r2SCAN+rVV10 with HSE06 band edges gives F-43m BN(100) on C2/m In2Ge2O7(010) a VBM of BN relative to In₂Ge₂O₇ of 2.46 eV and a CBM of BN relative to In₂Ge₂O₇ of 4.38 eV.
r2SCAN+rVV10 predicts that Pm-3m SrHg(100) on P-31m CdAs2O6(10-10) has a minimum interfacial distance of 2.34 Å and an interfacial dipole shift of -3.34 eV.
HSE06 with r2SCAN's spin-orbit shift predicts that an InSe/ZrNCl heterobilayer has a theoretical band gap Eg of ZrNCl of 2.88 eV and a theoretical band gap Eg of InSe of 2.39 eV.
r2SCAN+rVV10 with HSE06 band edges predicts that the Pa-3 MgSe₂(110)/P2₁/m HfS₃(001) interface has a VBM of MgSe₂ relative to HfS₃ of 0.744 eV and a CBM of MgSe₂ relative to HfS₃ of 1.47 eV.
r²SCAN gives MoZnAl2 [I-4m2] (partner: MgO(001)) a r²SCAN work of adhesion Wad with MgO(001) of 0.41 J/m^2 and a wetting ratio on MgO(001) (r2SCAN) of 0.10.
r2SCAN+rVV10 predicts that Im-3m Ta(110) on Im-3m Cs(110) has an interface separation energy of 1.03 J/m^2, a minimum interfacial distance of 3.55 Å and a contact potential difference Φ(Ta) − Φ(Cs) of 2.95 eV.
HSE06 + SOC predicts that the Ge₀.₈₇₅Sn₀.₁₂₅/Ge₀.₉₀₆₂₅Sn₀.₀₉₃₇₅ heterojunction, pseudomorphic on Si₀.₃₁₂₅Ge₀.₆₈₇₅(001) has a CBM of Ge₀.₉₀₆₂₅Sn₀.₀₉₃₇₅ relative to Ge₀.₈₇₅Sn₀.₁₂₅ of 0.0349 eV, a VBM of Ge₀.₈₇₅Sn₀.₁₂₅ relative to Ge₀.₉₀₆₂₅Sn₀.₀₉₃₇₅ of 0.0528 eV and a theoretical band gap Eg of Ge₀.₉₀₆₂₅Sn₀.₀₉₃₇₅ of 0.419 eV.
r2SCAN+rVV10 predicts that P4₂/mnm TiO₂(110)/Fmmm Cs₂P₃(001), fit 3 has an interface separation energy of 0.444 J/m^2, a minimum interfacial distance of 3.00 Å and an interfacial dipole shift of 3.70 eV.
r2SCAN+rVV10 with HSE06 band edges gives Fm-3m Ir(100)/F-43m InAs(100) (remark: this method failed a lab check: a barrier's change between two metals on one substrate) a Schottky barrier Φn of 0.103 eV and a Schottky barrier Φp of 0.188 eV.
dielectric-dependent PBE0 predicts that the interface between amorphous Ba₀.₅Nb₀.₅O₁.₂₇N₀.₃₂ and 4H-SiC (remark: a learned potential made the glass) has a theoretical Eg of the dielectric of 5.01 eV.
r2SCAN+rVV10 with HSE06 band edges predicts that Pmc21 InGaN2(100) [wurtzite (11-20)] on P63mc ZnO(11-20), fit 2 has a VBM of InGaN₂ relative to ZnO of 1.01 eV and a CBM of InGaN₂ relative to ZnO of 0.0812 eV.
r2SCAN+rVV10 predicts that Pnma Na₂S₅(011)/R-3 MgTiO₃(10-14) has an interface separation energy of 0.502 J/m^2, a minimum interfacial distance of 2.21 Å and an interfacial dipole shift of -0.808 eV.